compound, symmetry, system, theory, remark, result, lab value
Ga3BP4, Amm2, "In substituting for B, 1 in 4", hybrid DFT (HSE06), -, calculated maximum bandgap in the neighbourhood of the Fermi energy 1.845 eV; calculated E_LUMO − E_HOMO 1.845 eV, -
InGaSeTe, -, "Pb substituting for In in a sheet, 1 in 9", HISS, -, calculated maximum bandgap in the neighbourhood of the Fermi energy 0.771 eV; maximum site-projected spin moment 0.194 μ_B, -
RbC, "Pnma, no. 62", "neutral vacancy on the carbon sublattice (V_C) (5-fold site), periodic cell with 32 atoms", DFT (PBEsol), doubtful, calculated maximum bandgap in the neighbourhood of the Fermi energy 0.831 eV, -
MnSb2S4, P-1, -, HSEsol, not the ground state, calculated maximum bandgap in the neighbourhood of the Fermi energy 1.626 eV; calculated E_LUMO − E_HOMO 1.626 eV; maximum site-projected spin moment 4.531 μ_B, "MnSb2S4 (phase not stated): band gap = 1.0 eV (600 to 750 K, thermal gap, electrical conductivity)"
FrPbF3, R3c, "Sn substituting for Pb, 1 in 6", DD-r²SCANH, -, calculated maximum bandgap in the neighbourhood of the Fermi energy 5.887 eV; calculated E_LUMO − E_HOMO 5.887 eV, -
InAl3Sb4, I-42m, -, hybrid DFT (HSE06), -, calculated maximum bandgap in the neighbourhood of the Fermi energy 1.602 eV; calculated E_LUMO − E_HOMO 1.602 eV, -
triclinic WCuO4, "P-1, no. 2", "indium on the copper site (In_Cu), 1 of 4 replaced", r²SCAN+rVV10, not the ground state, calculated maximum bandgap in the neighbourhood of the Fermi energy 0.914 eV; calculated E_LUMO − E_HOMO 0.000 eV, undoped WCuO4 (P-1): band gap = 2.3 eV
Hg3CdTe4, "P-4m2, no. 115", -, hybrid DFT (HSE06), -, calculated maximum bandgap in the neighbourhood of the Fermi energy 0.254 eV; calculated E_LUMO − E_HOMO 0.254 eV, -